Calculations on CrLiS₂ (P3̄m1) (at the lattice parameters of LiCrSe₂) with r²SCAN0 yield a net magnetic moment of 0.75 μB per atom.
With PBEsol+D3, we obtain for CsF₆GeLi (P312) a shear modulus (Hill average) of 12.97 GPa, a Young's modulus (Hill average) of 34.52 GPa, an elastic constant C11 of 51.51 GPa, an elastic constant C12 of 25.01 GPa and an elastic constant C13 of 23.40 GPa.
Calculations on IrSiZr (Pnma) with HSE12s yield a density of states within about 0.4 eV of the Fermi level of 0.436 states/eV per atom.
Calculations on HgLi₂SSiTe₃ (Cm) with PBE0-1/3 yield a computed band gap of 2.69 eV.
Calculations on Li2MgCl2Br2 (Cmmm) with SevenNet-0+D3(BJ) (machine-learned potential) yield a volume of 20.3 Å³ per atom.
Calculations on AsSc₄Se₄ (C2/m) with rVV10 yield a computed band gap of 0.00 eV.
With PBEsol, we obtain for FeGe₂Sc₂Zn₄ (I4/mmm) a transverse speed of sound in a polycrystal of 2.828 km/s and an elastic Debye temperature of 369.1 K.
With PBEsol, we obtain for FeMnNiPt (Pmmm) (external pressure of 3 GPa) a longest distance from Pt to its first shell of neighbours of 2.590 Å and a change in volume of -1.395 %.